Calculated properties

- WMo7N8 in P2/m, +2% uniaxial strain along [100]: GGA-PBE N(E) within ~0.4 eV of E_F 0.419 states/eV per atom, elastic strain energy 6.329 meV per atom, uniaxial stress (tension positive) 9.763 GPa
- Th2Sb2TeSe in P2_1/m, monoclinic, pressurized to 3 GPa: r2SCAN+rVV10 N(E) within ~0.4 eV of E_F 0.453 states/eV per atom
- Hf2Zr5CN6 in Cm, -2.4% biaxial strain in the (001) plane: GGA-PBE N(E) within ~0.4 eV of E_F 0.274 states/eV per atom
- VZr3S2Se6 in Pm, monoclinic, with the lattice vectors of HfZr3S2Se6: PBE+D3(BJ) N(E) within ~0.4 eV of E_F 0.349 states/eV per atom, DOS spin polarization near E_F 66.82 %, maximum site-projected spin moment 1.308 Bohr magnetons
- AuAg in Fd-3m, cubic: r²SCAN N(E) within ~0.4 eV of E_F 0.296 states/eV per atom
- HfNb2TiO8 in Cmm2, orthorhombic: r²SCAN (remark: doubtful) N(E) within ~0.4 eV of E_F 0.366 states/eV per atom, DOS spin polarization near E_F 81.52 %
- AuIn in P3m1, -3% biaxial strain in the (0001) plane: PBE+D3 N(E) within ~0.4 eV of E_F 0.338 states/eV per atom
- NbMoAl10 in R-3, rhombohedral: MS2 N(E) within ~0.4 eV of E_F 0.213 states/eV per atom